Q: What does mBEEF give for tetragonal HfAg5 (space group P4/mmm) (-1% equibiaxial strain in (001))?
A: The V/N is 17.8 Å³ per atom.

Task: estimate the r2SCAN+rVV10 result for IrPdSi2 (space group Pmc21).
Answer: V/N 14.4 Å³ per atom